r2SCAN+rVV10 gives the reaction C2H5* → C2H4 + H* at a full inhibitor layer of iodoethane (bound by EtI → C2H5* + I*; 1.7 per nm²) on amorphous HfO$_{2}$ surface with an OH density of 6.7 nm⁻² (cell footprint 1.19 nm²) (remark: one patch of a glass that a learned potential made) a length of the new H-O bond in the product of 0.97 Å. r2SCAN+rVV10 gives the reaction CF3COOH → O2CCF3* + H* (opening one of the surface's Si-O bonds) on methylated a-SiO$_{2}$ (SiOCH model) with 2.8 Si-CH$_{3}$ and 1.4 OH per nm² (cell footprint 1.45 nm²) (remark: one patch of a glass that a learned potential made; the slab may have a lower form) a length of the new H-O bond in the product of 0.98 Å and a length of the new O-Si bond in the product of 1.72 Å.